TaMo3Se6Te2 [Cm, No. 8], -2% axial strain in the [100] direction
functional: HISS
near-Fermi-level density of states (DOS, window half-width ≈ 0.4 eV): 0.249 states/eV per atom